Crystal  Space group  Theory  Result
NaNbN2  R-3m  r2SCAN, harmonic  lowest optical phonon at Γ (negative if imaginary) by r2SCAN -140 cm⁻¹; highest phonon at Γ without the LO shift by r2SCAN 661 cm⁻¹; lowest phonon among the waves that double the cell (negative if imaginary) by r2SCAN -154 cm⁻¹; most imaginary phonon (negative, or 0 if there is none) by r2SCAN -154 cm⁻¹; top of the phonon spectrum by r2SCAN 691 cm⁻¹
MnRhBi3  Cmmm  r2SCAN+rVV10  formation energy -0.2 eV/atom